Calculations on the gas-phase ligand exchange Ti(N(CH3)2)2Cl2 + Si2H6 → TiH(N(CH3)2)2Cl + SiH3SiH2Cl with ωB97X-D3(BJ) yield a r(Ti–H) for the bond formed in the first product of 1.70 Å, a Mayer bond order (MBO) of the newly formed Ti–H bond in the first product of 0.93, a q_Hirshfeld(Ti) in product 1 of 0.43 e, a new Si–Cl bond length in the second product of 2.06 Å, a BO_Mayer(Si–Cl) of the new bond in product 2 of 1.11 and a Hirshfeld atomic charge of silicon at the reaction centre in the second product of 0.25 e.